rhombohedral Cr₄BiSe₈ (space group R3̄m, rhombohedral), iron substitutional on chromium (site 1 of 2), 1 of 8 replaced by LDA → N(E) within ~0.4 eV of E_F 0.678 states/eV per atom, degree of spin polarisation around E_F 39.88 %, M_tot per cell 21.78 μB, maximum local spin moment 2.940 μB
tetragonal Ta₂NbO₆ (space group P4₂/mnm, tetragonal), neutral niobium vacancy, 36-atom simulation cell by r2SCAN → N(E) within ~0.4 eV of E_F 0.176 states/eV per atom
monoclinic Mn₃FeB₂C₂ (space group Pm, monoclinic) by r2SCAN → N(E) within ~0.4 eV of E_F 0.361 states/eV per atom, degree of spin polarisation around E_F 11.20 %, G_VRH 121.7 GPa, Young's modulus E in the Hill approximation 296.3 GPa, maximum local spin moment 3.069 μB, polycrystalline Poisson's ratio ν (Hill average) 0.218
cubic Fe₇Rh (space group Im3̄m, cubic) by PBEsol → N(E) within ~0.4 eV of E_F 0.873 states/eV per atom, degree of spin polarisation around E_F 18.38 %, maximum local spin moment 2.535 μB
δ′-niobium mononitride (space group P6₃/mmc, hexagonal), zinc substitutional on niobium, 1 of 18 replaced by r2SCAN → N(E) within ~0.4 eV of E_F 0.251 states/eV per atom
hexagonal Zr₆IrSn₂ (space group P6̄2m, hexagonal) by r²SCAN+SOC → N(E) within ~0.4 eV of E_F 0.925 states/eV per atom
hexagonal MnFe₆Ge₆ (space group P6/mmm, hexagonal) by HSE06 → N(E) within ~0.4 eV of E_F 0.331 states/eV per atom, degree of spin polarisation around E_F -5.65 %, maximum local spin moment 4.256 μB
trigonal Pd₂₅Ge₉ (space group P3̄, trigonal), platinum substitutional on palladium (next to 3 Ge and 9 Pd), 1 of 25 replaced by vdW-DF-cx → N(E) within ~0.4 eV of E_F 0.442 states/eV per atom
tetragonal SrPtGa₆ (space group P4/mmm, tetragonal), neutral platinum vacancy, 32-atom simulation cell by r2SCAN → N(E) within ~0.4 eV of E_F 0.280 states/eV per atom
trigonal VTaCSi (space group P3̄m1, trigonal) by PBEsol → N(E) within ~0.4 eV of E_F 0.456 states/eV per atom
D022 tantalum trialuminide, gold substitutional on tantalum, 1 of 9 replaced by PBEsol → N(E) within ~0.4 eV of E_F 0.235 states/eV per atom
tetragonal Ca₂Pd₄Ga₃Si (space group P4̄m2, tetragonal), platinum substitutional on palladium (site 1 of 3), 25% Pt substitution by LDA → N(E) within ~0.4 eV of E_F 0.492 states/eV per atom